DFT results

compound; symmetry; theory; result
CuHg2InSe4; I-42m; r²SCAN+rVV10; bulk modulus 58 GPa
CaHgO₂; R3̄m, #166; HSE06; net moment 0.00 μB/atom